Calculated properties

Crystal & Symmetry & Functional & Formation energy [eV per atom] \\
\hline
tetragonal BaAuO$_{2}$ & P4/mmm & r2SCAN+rVV10 & -1.61 \\